First-principles data

## diamond cubic elemental silicon, Co_i, charge +1, spin 1, about Td symmetry, nucleus: Si with 4 Si at 2.35 to 2.36 Å, 4.78 Å from the atom with the most spin, mean of 4 alike
DD-PBE0 on HSE06 geometries results
local spin population from Voronoi analysis: -0.001 electrons